DFT results

* monoclinic MgSrBaTeO6 (space group Cm, No. 8): SevenNet-0 (machine-learned potential) E_f -2.3 eV/atom
* rhombohedral Sc2LuF9 (space group R-3, No. 148): DFT-r2SCAN maximum zone-centre phonon frequency ω_max of the modelled cell 576.0 cm^-1
* hexagonal CeHCl2 (space group P63/mmc, No. 194): DFT (LDA) total magnetic moment per atom 0.2 μB per atom
* rhombohedral ZnCuNiSr (space group R3m, No. 160): BLYP lowest q = 0 optical phonon frequency ν_opt (minus sign if imaginary) 72.93 cm^-1